Crystal, Case, Functional, Remark, "Solute binding energy relative to a substitutional site in bulk CoSi2, negative if bound [eV]"
Cu on the Si site at the Σ11 (113)[1-10] symmetric tilt grain boundary in fluorite CoSi2, "on the Si site under the strongest compression, 1 solute/0.94 nm²", r²SCAN, not checked against measurements, -1.27